DFT results

Q: What does SOGGA give for substitutional Os on the Ru site in MgRu2Ge2 [I4/mmm, no. 139] (on 1 of 10 sublattice sites)?
A: The density of states within about 0.4 eV of the Fermi level is 0.389 states/eV per atom.

Q: What does HSE give for BaLaSi2(100) surface [Cmcm, no. 63] (9.1 Å thin film) (remark: doubtful: it includes the strain energy of another functional's geometry)?
A: The surface energy is 0.93 J/m².

Q: What does LDA give for Y4Au3Zn [P4/mmm, no. 123] (remark: doubtful: it includes the strain energy of another functional's geometry)?
A: The formation energy is -0.74 eV per atom.

Task: estimate the PET-OMAD-S+D3(BJ) (machine-learned potential) result for Ag2BrI [P63mc, no. 186].
Answer: volume 26.5 Å³ per atom

Q: What does r²SCAN give for the (10-10) surface of GdPt2In [P63/mmc] (7.9 Å film)?
A: The net magnetic moment is 1.82 μB per atom.

Task: estimate the GGA-PBEsol result for Mg8SiGe3O16 [Pm, no. 6].
Answer: hole mass (harmonic mean over directions) 2.152 m_e and energy of mixing from Mg2SiO4 and Mg2GeO4 in the Pnma structure 2.261 meV/atom

Q: What does r²SCAN+rVV10 give for a neutral La monovacancy in CsCl-type LaIn [Pm-3m, no. 221] (periodic cell with 32 atoms)?
A: The density of states within about 0.4 eV of the Fermi level is 0.667 states/eV per atom.

Task: estimate the r²SCAN+rVV10 result for the (010) surface of Li2Ba2ZrS5 [C2/m] (4.0 Å film).
Answer: ionization potential 5.52 eV

Q: What does GGA-PBEsol give for substitutional Sb on the As site (3-fold site) in Ca2AuZn2As3 [P63/mmc, no. 194] (on 1 of 18 sublattice sites)?
A: The substitution energy is 0.62 eV.

Task: estimate the GGA-PBEsol result for substitutional Na on the Mo site in vanadyl molybdate (VMoO5) [P4/n, no. 85] (on 1 of 4 sublattice sites).
Answer: substitution energy 3.65 eV

Task: estimate the HSEsol result for Fe5Co4Ni(101) surface [P4/m, no. 83] (10.3 Å thin film).
Answer: net magnetic moment 2.40 μB per atom

Q: What does r²SCAN+SOC give for Ca2PtAu(010) surface [P21/m, no. 11] (6.6 Å thin film)?
A: The computed band gap is 0.00 eV.

Task: estimate the PET-OMat-S (machine-learned potential) result for Sc4PdCu2Ga(10-10) surface [R-3m, no. 166] (5.3 Å thin film).
Answer: surface energy 1.32 J/m²

Q: What does GGA-PBEsol give for Cd5SSe4 [I4/m, no. 87]?
A: The volume is 21.7 Å³ per atom.

Q: What does HSE give for substitutional Fe on the Si site in A15 trimolybdenum silicide (on 1 of 8 sublattice sites)?
A: The density of states within about 0.4 eV of the Fermi level is 0.400 states/eV per atom, the spin polarisation near the Fermi level is -5.01 %, the net spin moment of the cell is 3.53 μB and the largest spin moment on one atom is 3.341 μB.

Q: What does LDA give for a neutral S monovacancy in ThAsS [P4/nmm, no. 129] (24-atom host supercell, chemical potentials taken from the elemental phases) (remark: doubtful: it includes the strain energy of another functional's geometry)?
A: The formation energy is 4.87 eV.

Task: estimate the r²SCAN+rVV10 result for substitutional Mn on the Cr site in ScCrO4 [Cmcm, no. 63] (on 1 of 6 sublattice sites) (remark: doubtful: it includes the strain energy of another functional's geometry).
Answer: substitution energy 1.09 eV

Task: estimate the r²SCAN result for Ga2Al2BAs5 [R3m].
Answer: computed band gap 0.41 eV

Q: What does HSE give for Zn3Cd2HgTe6 [Cm, no. 8]?
A: The mean distance from Zn to its 4 nearest neighbours is 2.691 Å.

Q: What does GGA-PBEsol give for LaPd5Ag2 [I4/mmm]?
A: The density of states within about 0.2 eV of the Fermi level is 0.314 states/eV per atom, the shear modulus (Hill average) is 43.94 GPa, the Young's modulus (Hill average) is 119.3 GPa, the elastic constant C11 is 186.6 GPa, the elastic constant C12 is 99.20 GPa and the elastic constant C13 is 128.9 GPa.

Task: estimate the HISS+SOC result for the (110) surface of Ba2SrCa [P4mm] (6.8 Å film).
Answer: computed band gap 0.00 eV

Q: What does GGA-PBEsol give for the (001) surface of thallium astatide (TlAt) [Fm-3m, no. 225] (10.5 Å thin film)?
A: The surface energy is 0.10 J/m².

Task: estimate the AM05 result for CaMg11Pd [P-1, no. 2].
Answer: density of states within about 0.4 eV of the Fermi level 0.497 states/eV per atom

Q: What does PBEsol+DMFT give for substitutional vanadium on the Zr site in Zr2Ag3 [I4/mmm, no. 139] (on 1 of 10 sublattice sites)?
A: The largest lasting moment of a d shell in the paramagnet is 1.502 μB and the largest instantaneous moment of a d shell is 2.455 μB.

Q: What does r²SCAN give for Si2CGe [Pmm2, no. 25]?
A: The density of states within about 0.4 eV of the Fermi level is 0.087 states/eV per atom.

Task: estimate the r²SCAN result for substitutional Nb on the W site in WRu2 [C2/c, no. 15] (on 1 of 16 sublattice sites).
Answer: density of states within about 0.4 eV of the Fermi level 0.753 states/eV per atom

Q: What does HSE give for CaNi4Sn2(101) surface [I4/mcm, no. 140] (13.6 Å thin film)?
A: The density of states within about 0.2 eV of the Fermi level is 0.378 states/eV per atom.

Q: What does r²SCAN give for CoCu4Al5(100) surface [C2/m, no. 12] (20.0 Å thin film)?
A: The computed band gap is 0.00 eV.

Q: What does LDA give for a sheet of WSnS4 [Cm, no. 8] (2L) (remark: doubtful)?
A: The work function is 6.11 eV.

Task: estimate the mBEEF result for a neutral Sb monovacancy (site 1 of 2) in Sb2SnSe5 [P1, no. 1] (periodic cell with 32 atoms).
Answer: net spin moment of the cell 0.999 μB and largest spin moment on one atom 0.327 μB

Task: estimate the GGA-PBEsol result for a neutral N monovacancy (next to 2 Hf, 1 Ti and 3 Zr) in HfZr2TiN4 [I-4m2, no. 119] (32-atom host supercell, chemical potentials taken from the elemental phases).
Answer: formation energy 3.54 eV

Q: What does MGGAC give for a neutral Ge monovacancy in BaMg4Ge2Si [P4/mmm, no. 123] (periodic cell with 32 atoms)?
A: The density of states within about 0.4 eV of the Fermi level is 0.085 states/eV per atom.